Simulation summary

At the LDA level, Sr₂IrPtSi₂ (No. 115) (remark: doubtful: it includes the strain energy of another functional's geometry) shows a ΔE_mix vs. P4/nmm SrIrSi and P4/nmm SrPtSi of -4.553 meV atom⁻¹.